Calculated properties

According to harmonic transition-state theory on RPBE//rev-vdW-DF2, the loss of one O atom from adsorbed RuOF4 to the Ru(0001) surface, leaving RuF4* and O*, at an aluminum precoverage of 13.8 atoms per nm² (simulation cell of 1.02 nm² in the surface plane) (remark: no saddle, as the path falls straight to the products; may be too fast, as any rise to the separated fragments isn't counted; further bonds break past the saddle) has a log10 of the reaction probability per gas-surface collision at 300 °C of 0.0.
At the harmonic transition-state theory on RPBE//rev-vdW-DF2 level, SiHI3* dissociation to SiI3* + H* over Si-terminated HfSi(210) (lattice constants b < c < a) (remark: it probably has a faster way to split; only an estimate, as no saddle converged; further bonds break past the saddle) shows a log10 of the reaction probability per gas-surface collision at 300 °C of -3.2.
According to harmonic transition-state theory on optB88-vdW//rev-vdW-DF2, the reaction HCOOH* → CHOH* + O* on Ir(111) precovered with 1.2 (EtCp) per nm² (1.61 nm² cell) (remark: the same calculation in rev-vdW-DF2 missed its lab check on clean surfaces' barriers; any barrier to entering the layer is left out) has a log10 of the reactive sticking probability at 300 °C, assuming no blocking by the layer of -5.4.
At the harmonic transition-state theory on rev-vdW-DF2 level, the reaction AlH3(N(CH3)3)* → AlH3* + N(CH3)3* on Rh(111) precovered with 1.3 hfac per nm² (1.57 nm² cell, hfac: hexafluoroacetylacetonate) (remark: this method missed its lab check on clean surfaces' barriers; only an estimate, as no saddle converged; may be too fast, as any rise to the separated fragments isn't counted) shows a log10 of the reactive sticking probability at 300 °C, assuming no blocking by the layer of 0.0.
At the harmonic transition-state theory on RPBE//rev-vdW-DF2 level, loss of C2H5 from adsorbed Al(C2H5)3, giving Al(C2H5)2* and C2H5*, on Al-terminated Al3Ta(110) already carrying 2.9 N(CH3)2 per nm² (simulation cell of 1.4 nm² in the surface plane) (remark: the layer rearranges into a higher form than its reference, and a lower one may exist; any barrier to entering the layer is left out; may be too fast, as any rise to the separated fragments isn't counted) shows a log10 of the reactive sticking probability at 300 °C, assuming no blocking by the layer of -21.7.
At the harmonic transition-state theory on optB88-vdW//rev-vdW-DF2 level, the reaction MoOF4* → MoOF3* + F* on Mo(110) precovered with 10.7 F per nm² (1.12 nm² cell) (remark: the same calculation in rev-vdW-DF2 missed its lab check on clean surfaces' barriers; the layer has a lower arrangement that the search missed; the layer rearranges into a higher form than its reference, and a lower one may exist; may be too fast, as any rise to the separated fragments isn't counted) shows a log10 of the reactive sticking probability at 300 °C, assuming no blocking by the layer of 0.0.
At the harmonic transition-state theory on r2SCAN+rVV10//rev-vdW-DF2 level, the reaction Al(C2H5)2(Cp)* → Al(C2H5)(Cp)* + C2H5* on Al-terminated Ni2Al3(10-11) (remark: the same calculation in rev-vdW-DF2 missed its lab check on barriers; no saddle was found on the path) shows a log10 of the reaction probability per gas-surface collision at 300 °C of 0.0.
At the harmonic transition-state theory on r2SCAN+rVV10//rev-vdW-DF2 level, the reaction Ru(Me-amd)2(CO)2* → Ru(CH3NC(CH3)NCH2)(Me-amd)(CO)2* + H* on Al-terminated RuAl(100) (Me-amd: N,N'-dimethylacetamidinate) (remark: the same calculation in rev-vdW-DF2 missed its lab check on barriers) shows a log10 of the reaction probability per gas-surface collision at 300 °C of -2.9.
At the harmonic transition-state theory on rev-vdW-DF2 level, Co(CO)3(NO)* → Co(CO)2(NO)* + CO* on the (100) face of CoSi, Co/Si-terminated, with 6.8 Cl nm⁻² preadsorbed (simulation cell of 1.17 nm² in the surface plane) (remark: this method missed its lab check on clean surfaces' barriers; the surface itself rearranges; the layer rearranges into a higher form than its reference, and a lower one may exist; may be too fast, as any rise to the separated fragments isn't counted) shows a log10 of the reactive sticking probability at 300 °C, assuming no blocking by the layer of -4.4.
At the harmonic transition-state theory on optB88-vdW//rev-vdW-DF2 level, the reaction Mo((CH3)3CN)2(N(CH3)2)2* → Mo((CH3)3CN)2(CH3NCH2)(N(CH3)2)* + H* on Si-terminated tetragonal MoSi2(112) precovered with 1.8 (CH3)3CN per nm² (simulation cell of 1.65 nm² in the surface plane) (remark: the same calculation in rev-vdW-DF2 missed its lab check on clean surfaces' barriers; the barrier may be far too high, as the path may not begin at the reactant's lowest pose; the surface itself rearranges; only an estimate, as no saddle converged; may be too fast, as any rise to the separated fragments isn't counted) shows a log10 of the reactive sticking probability at 300 °C, assuming no blocking by the layer of -4.3.
According to harmonic transition-state theory on r2SCAN+rVV10//rev-vdW-DF2, the reaction Ni(iPr-dad)2* → Ni(iPr-dad)* + iPr-dad* on Ni/Si-terminated NiSi(111) precovered with 1.3 N(CH3)2 per nm² (1.54 nm² cell, iPr-dad: 1,4-diisopropyl-1,4-diazabutadiene) (remark: the same calculation in rev-vdW-DF2 missed its lab check on clean surfaces' barriers; the barrier may be too high, as the path starts above the reactants' lowest state; any barrier to entering the layer is left out; DFT didn't follow the whole path; may be too fast, as any rise to the separated fragments isn't counted) has a log10 of the reactive sticking probability at 300 °C, assuming no blocking by the layer of 0.0.
At the harmonic transition-state theory on optB88-vdW//rev-vdW-DF2 level, the Ti(CH3)Cl3* → TiCl3* + CH3* step on Si-terminated C54 TiSi2(111) at an H pre-coverage of 17.6 nm⁻² (simulation cell of 1.36 nm² in the surface plane) (remark: the same calculation in rev-vdW-DF2 missed its lab check on clean surfaces' barriers; the layer has a lower arrangement that the search missed; the barrier may be far too high, as the path may not begin at the reactant's lowest pose; the surface itself rearranges; the layer rearranges into a higher form than its reference, and a lower one may exist; the search may have missed a lower arrangement of the layer; may include a further rebuilding of the surface; only an estimate, as no saddle converged; may be too fast, as any rise to the separated fragments isn't counted) shows a log10 of the reactive sticking probability at 300 °C, assuming no blocking by the layer of -8.3.
According to harmonic transition-state theory on RPBE//rev-vdW-DF2, the decomposition of AlH(CH3)2* to Al(CH3)2* + H* over Al/Sc-terminated Al3Sc(111) in the presence of preadsorbed atomic bromine (8.6 atoms/nm²) (simulation cell of 1.16 nm² in the surface plane) (remark: the saddle has no imaginary mode on a rigid slab; any barrier to entering the layer is left out) has a log10 of the reactive sticking probability at 300 °C, assuming no blocking by the layer of -8.5.
At the harmonic transition-state theory on RPBE//rev-vdW-DF2 level, the surface step Al(CH3)3(ads) → Al(CH3)2(ads) + CH3(ads) on Al/Ir-terminated IrAl(110) with a preadsorbed CH3 coverage of 7.8 nm⁻² (simulation cell of 1.02 nm² in the surface plane) (remark: the surface itself rearranges; the layer rearranges into a higher form than its reference, and a lower one may exist; getting through the layer probably has a higher barrier; no saddle was found on the path) shows a log10 of the reactive sticking probability at 300 °C, assuming no blocking by the layer of -36.5.
According to harmonic transition-state theory on RPBE//rev-vdW-DF2, RuF5* → RuF4* + F* on CsCl-type RuSi(110), Ru/Si termination, 7.2 CH3 per nm² precoverage (simulation cell of 0.97 nm² in the surface plane) (remark: the saddle has no imaginary mode on a rigid slab; the surface itself rearranges; the layer rearranges into a higher form than its reference, and a lower one may exist; the saddle is mainly another motion than the bond's breaking; may be too fast, as any rise to the separated fragments isn't counted) has a log10 of the reactive sticking probability at 300 °C, assuming no blocking by the layer of -10.2.
At the harmonic transition-state theory on RPBE//rev-vdW-DF2 level, the surface step Al(C2H5)3(ads) → Al(C2H5)2(ads) + C2H5(ads) on Al-terminated θ-CuAl2(001) with a preadsorbed hfac coverage of 2.2 nm⁻² (1.83 nm² cell, hfac: hexafluoroacetylacetonate) (remark: the barrier may be too high, as the path starts above the reactants' lowest state; the surface itself rearranges; counts from the reactant's rearranged layer; the top may be too high, as its layer is in a higher form than the reactant's; the search may have missed a lower arrangement of the layer; any barrier to entering the layer is left out; only an estimate, as no saddle converged; may be too fast, as any rise to the separated fragments isn't counted) shows a log10 of the reactive sticking probability at 300 °C, assuming no blocking by the layer of -15.5.
At the harmonic transition-state theory on rev-vdW-DF2 level, I loss from SiI2* to give SiI* and I* on the Si-terminated (10-12) facet of NbSi2 already carrying 15.6 Si adatoms per nm² (simulation cell of 1.53 nm² in the surface plane) (remark: this method missed its lab check on clean surfaces' barriers; the layer has a lower arrangement that the search missed; the surface itself rearranges; the layer is metastable) shows a log10 of the reaction probability per gas-surface collision at 300 °C of 0.0.